First-principles data

trigonal Fr3H2Cl [P-3m1, trigonal] by r2SCAN+rVV10 → mean Bader basin volume (Fr) 46.4 Å³, mean Bader basin volume (H) 20.0 Å³, mean Bader basin volume (Cl) 38.3 Å³
CrGeOS [Cm] by r2SCAN meta-GGA → mean Bader basin volume (Cr) 12.4 Å³, mean Bader basin volume (Ge) 18.5 Å³, mean Bader basin volume (O) 14.4 Å³, mean Bader basin volume (S) 25.2 Å³